We ran HSE06 on monoclinic Na₂HfO₃ (space group C2/m) and found that its calculated Eg^dir is 6.29 eV, its density ρ is 6.10 g/cc and its ΔE vs. competing phases is -97 meV/atom.
We ran LDA on beta-MoSi₂ and found that its magnetic moment per atom is 0.0 μ_B/atom.
We ran r²SCAN on the (011̄2) face of rhombohedral Y₂Rh₃Ge (space group R3̄m) and found that its work function Φ is 3.7 eV.
We ran PBEsol on HfO2: monoclinic HfO2 with 3 C, 1 F and 1 H added, and 3 O removed, in charge state +2, structure 97d74b and found that its energy difference ΔE with respect to the starting configuration is -4.86 eV.
When the (0001) face of hexagonal ThAl₂ (space group P6/mmm) is calculated with PBE, the surface energy γ is 1.6 J m⁻².
When tetragonal Rh₂HfGe (space group I4/mmm) is calculated with r²SCAN, the density ρ is 12.39 g/cc, the cohesion energy is 6.12 eV/atom and the D(EF) is 0.209 per eV per atom.
We ran PET-MAD, on a structure that it relaxed and DFT didn't on the (111) face of CaF2-type PtGa₂ and found that its adsorption energy of atomic oxygen with the structure optimized and evaluated by a machine-learning potential is 1.29 eV, its E_ads(CO) from MLIP relaxation is -0.56 eV and its adsorption energy difference E_ads(O) − E_ads(CO) from MLIP relaxations is 1.85 eV.
When orthorhombic NdNi₂Sb₂ (space group Pnma) (spin polarization neglected) is calculated with r²SCAN, the enthalpy of formation is -0.7 eV/atom.
When Si: the Si(001) surface with 1 B, 2 P and 1 H added, structure 52a1a5 is calculated with PBEsol, the energy difference ΔE with respect to the starting configuration is -1.55 eV.
When tetragonal YCo₂Al₂C (space group P4/mmm) is calculated with r²SCAN (remark: the magnetic order is undecided), the highest magnetic moment on any atom is 0.86 μ_B, the spontaneous magnetization is 0.25 T, the modulus of the electron spin polarization P(EF) is 27 % and the energy gain of the FM state over the most stable alternative spin configuration is 2 meV per magnetic atom.
We ran r²SCAN on triclinic CuTaTc₂S₄ (space group P1̄) and found that its enthalpy of formation is -0.8 eV/atom.
When ThB6 (Pm-3m) is measured, the formation enthalpy is -66 kcal/mol, or -0.409 eV/atom (cubic, D2_1 type, 298 K). We ran r²SCAN on cubic ThB₆ (space group Pm3̄m) and found that its enthalpy of formation is -0.5 eV/atom.
We ran RPBE adsorption energies and vibrations in a desorption rate by detailed balance on Pd/Ru(0001) at 90 °C and found that its desorption temperature T_des is 311 K.
We ran PBEsol on rhombohedral RaSr₂TeO₆ (space group R3) and found that its V/N is 16 Å^3/atom.
When triclinic Pb₈Zn₃F₂₂ (space group P1) is calculated with r²SCAN, the density ρ is 7.80 g/cc, the ΔE vs. competing phases is 5 meV/atom and the cohesion energy is 3.97 eV/atom.
When the (111) surface of LiCaPtSn (space group F-43m) is calculated with r²SCAN, the surface energy γ is 0.6 J m⁻².
When orthorhombic SrSc₂Se₄ (space group Cmcm) is calculated with HSE06, the calculated Eg is 1.4 eV.
We ran r²SCAN+rVV10 on hexagonal NaBaP (space group P6̄2m) and found that its density ρ is 3.77 g/cc, its ΔE vs. competing phases is -75 meV/atom and its cohesion energy is 3.29 eV/atom.
We ran r²SCAN on monoclinic SrPtP (space group P2₁/c) and found that its density ρ is 7.47 g/cc, its ΔE vs. competing phases is 68 meV/atom, its cohesion energy is 4.81 eV/atom and its D(EF) is 0.06 per eV per atom.
When tetragonal CaRhGe (space group P4/nmm) is calculated with r²SCAN, the enthalpy of formation is -0.8 eV/atom.
We ran the study of a defect in HSE06 (on r²SCAN's structures) on a V(P) center in monoclinic Mg₃GaP₃ (space group P2₁/c) and found that its HSE06 donor ionization energy is 0.94 eV, its defect acceptor ionization energy EA − EV calculated with HSE06 is 1.65 eV and its HSE06 energy separation between the deepest anion vacancy level and the nearer band edge is 0.94 eV.
When triclinic GdIBrCl (space group P1̄) is calculated with r²SCAN+D4, the magnetic moment per atom is 0.0 μ_B/atom.
We ran PBEsol on the system GaIn₃As₄ and found that its energy above the parent binary compounds is 13.2 meV/atom.
When the (001) surface of marcasite-type RuP2 (space group Pnnm) is calculated with r²SCAN, the surface energy γ is 1.8 J m⁻².